First-principles data

According to r²SCAN+rVV10 with HSE06 band edges, cubic perovskite RbCaF₃(100) on top of hexagonal LaBr₃(112̄0) has an Ev(RbCaF₃) - Ev(LaBr₃) of -0.485 eV and an Ec(RbCaF₃) - Ec(LaBr₃) of 3.83 eV.
At the r²SCAN+rVV10 with HSE06 band edges level, chalcopyrite AgInTe₂(001) with a cubic VN(100) overlayer (remark: this method failed a lab check: a barrier's change between two metals on one substrate) shows a barrier height ΦBn of 0.731 eV and a barrier height ΦBp of 0.0653 eV.